Computed values

wurtzite-structure ZnS with 25% of its cation sites occupied by Mg (fully relaxed Zn36Mg12S48 supercell, one special quasi-random structure) was studied in r2SCAN+rVV10 (remark: not checked against measurements), where its electromechanical coupling coefficient k_t² equals 1.2 %.
Mg-Sn co-doped wurtzite GaN with 12.5% Mg and 12.5% Sn on the cation sites (fully relaxed Ga36Mg6Sn6N48 supercell, one special quasi-random structure) was studied in LDA (remark: not checked against measurements), where its electromechanical coupling coefficient k_t² equals 3.3 %.
Be-Hf co-doped wurtzite GaN with 16.7% Be and 16.7% Hf on the cation sites (fully relaxed Ga32Be8Hf8N48 supercell, one special quasi-random structure) was studied in LDA (remark: not checked against measurements), where its electromechanical coupling coefficient k_t² equals 10.1 %.
Within r2SCAN, hexagonal wurtzite ZnO having Li on 4.17% of its cation sites and compensating vacancies on 2.08% of its O sites (fully relaxed Zn46Li2O47 supercell, one special quasi-random structure) (remark: not checked against measurements) is found to have an electromechanical coupling coefficient k_t² of 8.1 %.
Within r2SCAN+rVV10, Ca-Nb co-doped wurtzite GaN with 25% Ca and 12.5% Nb on the cation sites (fully relaxed Ga30Ca12Nb6N48 supercell, one special quasi-random structure) (remark: not checked against measurements; functionals disagree widely) is found to have an electromechanical coupling coefficient k_t² of 0.4 %.
Within LDA, Zn-Zr co-doped wurtzite GaN with 8.33% Zn and 8.33% Zr on the cation sites ((0001) film, +2% epitaxial strain, one Ga40Zn4Zr4N48 SQS supercell) (remark: not checked against measurements) is found to have an electromechanical coupling coefficient k_t² of 6.1 %.
Within r2SCAN+rVV10, Ca-Hf co-doped wurtzite Al0.67Sc0.33N with 4.17% Ca and 4.17% Hf on the cation sites (fully relaxed Al28Sc16Hf2Ca2N48 supercell, one special quasi-random structure) (remark: this method missed its lab check) is found to have an electromechanical coupling coefficient k_t² of 22.7 %.
wurtzite-structure ZnO with 25% of its cation sites occupied by Cd ((0001) film, 0% epitaxial strain, one Zn36Cd12O48 SQS supercell) was studied in r2SCAN (remark: not checked against measurements), where its electromechanical coupling coefficient k_t² equals 10.0 %.
Within r2SCAN, Mg-W co-doped wurtzite GaN with 12.5% Mg and 4.17% W on the cation sites (fully relaxed Ga40Mg6W2N48 supercell, one special quasi-random structure) (remark: not checked against measurements) is found to have an electromechanical coupling coefficient k_t² of 2.2 %.
Mg-Ti co-doped wurtzite GaN with 16.7% Mg and 16.7% Ti on the cation sites ((0001) film, +2% epitaxial strain, one Ga32Mg8Ti8N48 SQS supercell) was studied in r2SCAN (remark: not checked against measurements), where its electromechanical coupling coefficient k_t² equals 7.6 %.
Be-Ge co-doped wurtzite GaN with 16.7% Be and 16.7% Ge on the cation sites (fully relaxed Ga32Be8Ge8N48 supercell, one special quasi-random structure) was studied in HSE06 (remark: not checked against measurements), where its electromechanical coupling coefficient k_t² equals 0.9 %.